Computed values

## FeNiN in P4/mmm, +1.5% biaxial strain in the (001) plane
r2SCAN results
magnetic moment: 0.98 μB/atom

## Ag1 F2 Li1 in R-3m
PBE results
static dielectric constant: 8.5

## Al2AsSb in R3m, +0.75% biaxial strain in the (0001) plane
LDA results
lattice constant a: 4.194 Å
lattice constant c: 20.35 Å
density: 4.028 g/cm³
mean distance to the nearest neighbour: 2.509 Å
shortest distance from Al to its first shell of neighbours: 2.451 Å
longest distance from Al to its first shell of neighbours: 2.647 Å

## Cd1 Hg1 Se1 Te1 in R3m, at 3 GPa
Stillinger-Weber (force field) results
lowest optical phonon at the zone centre (negative if imaginary): 52.47 cm⁻¹

## rock-salt GaN in Fm-3m, +1.6% uniaxial strain along [111], other dimensions held
PBE results
energy relative to the unstrained cell: 3.691 meV/atom
uniaxial stress, positive in tension: 7.511 GPa

## Mo1 O6 W1 in P4/mmm
PET-OMat-S (machine-learned potential) results
remark: without LO-TO splitting
highest zone-center phonon: 948 cm-1

## Ge1 Pt3 Si1 in Cmcm, -3% biaxial strain in the (001) plane, other dimensions held
PBE results
mean in-plane stress, positive in tension: -13.41 GPa

## Cd1 Hg1 Se2 in P-4m2, at 3 GPa
Stillinger-Weber (force field) results
volume: 26.5 Å³/atom